Calculated properties

1. orthorhombic Ba2Ti2PN3 [Imma]: DFT-PBEsol (remark: doubtful: the cell and its end members may not have kept one structure) energy of mixing from BaTiN2 and BaTiP2 in the P4/nmm structure 93.81 meV/atom